Computed values

At the r2SCAN+rVV10 level, the LiCl (100)/Sr3P2O8 (01-12) interface shows an ideal work of separation of 0.730 J/m2, a shortest distance across the interface of 1.85 Å and a dipole potential step across the interface of 0.677 eV. At the r2SCAN+rVV10 level, the Zn2SiO4 (11-20)/PbTe (100) interface shows an ideal work of separation of 0.770 J/m2, a shortest distance across the interface of 2.16 Å and a dipole potential step across the interface of 1.64 eV. At the r2SCAN+rVV10 level, F-43m InP(110) on F-43m NbFeSb(110) shows an ideal work of separation of 2.50 J/m2, a shortest distance across the interface of 2.21 Å and a dipole potential step across the interface of 0.117 eV. According to r2SCAN+rVV10, the Al (111)/BaBr2 (100) interface, lattice match 2 (remark: this method failed a lab check: work of separation) has an ideal work of separation of 0.299 J/m2. According to r2SCAN+rVV10, the SrGeO3 (10-1)/BeS (100) interface has an ideal work of separation of 1.12 J/m2, a shortest distance across the interface of 1.50 Å and a dipole potential step across the interface of 0.0469 eV. According to r2SCAN+rVV10, Fm-3m Li2O(111) on P-3m1 BaMg2Bi2(0001), fit 2 has an ideal work of separation of 0.629 J/m2, a shortest distance across the interface of 2.08 Å and a dipole potential step across the interface of -1.94 eV. At the r2SCAN+rVV10 level, the hexagonal Co (0001)/cubic CuI (110) interface (remark: this method failed a lab check: work of separation) shows an ideal work of separation of 1.15 J/m2. According to r2SCAN+rVV10, the Ir (100)/orthorhombic SrZrO3 (101) interface, lattice match 2 (remark: this method failed a lab check: work of separation) has an ideal work of separation of 1.90 J/m2. At the r2SCAN+rVV10 level, the KLaO2 (10-14)/TaON (100) interface shows an ideal work of separation of 1.50 J/m2, a shortest distance across the interface of 1.87 Å and a dipole potential step across the interface of -2.80 eV. According to r2SCAN+rVV10, R-3c Ti2O3(0001) on Pnma YAlO3(110) (remark: this method failed a lab check: work of separation) has an ideal work of separation of 2.00 J/m2. At the r2SCAN+rVV10 level, Fm-3m NaF(100) on R3m KBrO3(11-20) shows an ideal work of separation of 0.285 J/m2, a shortest distance across the interface of 2.30 Å and a dipole potential step across the interface of -0.489 eV. According to r2SCAN+rVV10, the SnF4 (001)/Sr2Nb2O7 (010) interface has an ideal work of separation of 0.178 J/m2, a shortest distance across the interface of 2.59 Å and a dipole potential step across the interface of 0.112 eV. According to r2SCAN+rVV10, Fm-3m LiF(100) on P213 ZrOS(110) has an ideal work of separation of 0.567 J/m2, a shortest distance across the interface of 2.04 Å and a dipole potential step across the interface of -1.79 eV. According to r2SCAN+rVV10, Fm-3m BaF2(111) on P-3m1 ZrSe2(0001) has an ideal work of separation of 0.239 J/m2, a shortest distance across the interface of 3.01 Å and a dipole potential step across the interface of -0.102 eV. According to r2SCAN+rVV10, Pnma CaZrO3(010) on Fd-3m Si(110) has an ideal work of separation of 1.62 J/m2, a shortest distance across the interface of 1.73 Å and a dipole potential step across the interface of -2.13 eV. According to r2SCAN+rVV10, the MgBr2 (0001)/Ba5Ta4O15 (0001) interface has an ideal work of separation of 0.248 J/m2, a shortest distance across the interface of 3.44 Å and a dipole potential step across the interface of 0.180 eV.